Calculated properties

RbMgAsO4 (P21/m) | HSE06 hybrid DFT | heat of formation -1.99 eV/atom
monoclinic ordered ZnSb1.5As0.5 (P21/c) | r2SCAN meta-GGA | heat of formation -0.10 eV/atom
orthorhombic Pb5Bi3 (Cmmm) | r2SCAN+rVV10 | heat of formation 0.05 eV/atom
monoclinic BaAgCuSiTe4 (Cc) | r2SCAN meta-GGA | heat of formation -0.63 eV/atom
tetragonal LiAg2Sb (I4/mmm) | DFT (PBEsol) | heat of formation -0.22 eV/atom
tetragonal CaMnSn (P4/nmm) | r2SCAN meta-GGA | heat of formation -0.54 eV/atom
Li2Sr2Ca2Ge2Te4Se3 (R-3m) | r2SCAN+rVV10 | heat of formation -1.39 eV/atom
rhombohedral GaSi2P (R3m) | r2SCAN meta-GGA | heat of formation -0.23 eV/atom
orthorhombic AcCd2 (Imma) | r2SCAN meta-GGA | heat of formation -0.39 eV/atom
rhombohedral AlGe2P (R3m) | r2SCAN meta-GGA | heat of formation -0.28 eV/atom
BaFe2OS2 (Pmmn) | r2SCAN meta-GGA | heat of formation -1.50 eV/atom
hexagonal RuWN2 (P63/mmc), non-spin-polarized | r2SCAN+rVV10 | heat of formation 0.16 eV/atom
Na3Mn6Ga2As6Te2 (P-3m1) | r2SCAN meta-GGA | heat of formation -0.51 eV/atom
monoclinic Ga4WO6Se2 (Pm) | r2SCAN+rVV10 | heat of formation -1.72 eV/atom
rhombohedral ordered Ga0.5Al0.5GeSi2Te (R3m) | r2SCAN+rVV10 | heat of formation -0.17 eV/atom
tetragonal BaRu4B4 (P42/n) | r2SCAN meta-GGA | heat of formation -0.29 eV/atom
Nb3TeBr4Cl3 (P3m1) | r2SCAN+rVV10 | heat of formation -1.28 eV/atom
tetragonal LaIr2Be2 (I4/mmm) | r2SCAN meta-GGA | heat of formation -0.55 eV/atom
MgSb (Pbca) | r2SCAN+rVV10 | heat of formation -0.37 eV/atom
MgPt6Al (Fm-3m) | r2SCAN meta-GGA | heat of formation -0.68 eV/atom
Pd2AuCd (P4/mmm) | r2SCAN meta-GGA | heat of formation -0.35 eV/atom
cubic Cu9Al3Ge (P-43m) | r2SCAN meta-GGA | heat of formation -0.14 eV/atom
M-type LuTaO4 (C2/c) | HSE06 hybrid DFT | heat of formation -3.35 eV/atom
rhombohedral Mo3N2 (R-3m) | vdW-DF-cx | heat of formation -0.53 eV/atom
cubic NF3 (P213) | r2SCAN+rVV10 | heat of formation -0.56 eV/atom
rhombohedral Mg3Al3N5 (R3m) | HSE06 hybrid DFT | heat of formation -1.11 eV/atom
Mo2O3(PO4)2 (Fmm2) | r2SCAN+U | heat of formation -2.13 eV/atom
Hg2GeTe4 (I-4) | r2SCAN+rVV10 | heat of formation -0.13 eV/atom
wadsleyite (Mg2SiO4) (Imma) | r2SCAN meta-GGA | heat of formation -3.04 eV/atom [measured: formation enthalpy -2142 kJ/mol, or -3.1715 eV/atom (β, 298 K, assessed from calorimetry and phase equilibria)]
hexagonal Nb9PS8 (P-6m2) | r2SCAN meta-GGA | heat of formation -1.09 eV/atom
tetragonal NiCu3Zn2 (P4/mmm) | r2SCAN meta-GGA | heat of formation -0.12 eV/atom
BeGeN2 (Pmc21) | r2SCAN+rVV10 | heat of formation -0.83 eV/atom